{"compound": "β-Si3N4(0001) surface with 6.0 NH2/nm² and 6.0 NH/nm²", "system": "reaction Fe(CO)5 → Fe(CO)4* + CO (neutral ligand's displacement), 1.50 nm² surface cell", "method": "r²SCAN+rVV10", "R(Fe-N) in the transition-state geometry, new bond [Å]": 2.59, "transition-state interatomic distance of the Fe–C bond broken in the reaction [Å]": 2.35, "lower bound on ν_imag at the transition state [cm^-1]": 194}